ZrGeO4 (space group I41/a, tetragonal) was studied in vdW-DF2, where its isotropic shear modulus equals 80.8 GPa, its isotropic Young's modulus equals 211 GPa, its effective isotropic Poisson ratio equals 0.307, its elastic stiffness c11 equals 349 GPa, its elastic stiffness c12 equals 145 GPa and its elastic stiffness c13 equals 111 GPa.
Within B3LYP, sulvanite Cu3NbS4 (space group P-43m) (on the r2SCAN structure) is found to have a theoretical band gap of 3.0 eV.
Within B3LYP, LiNO3 (space group R-3c) is found to have a volume of 10 Å³/atom.
scheelite LiGdF4 was studied in optB88-vdW, where its theoretical band gap equals 4.7 eV.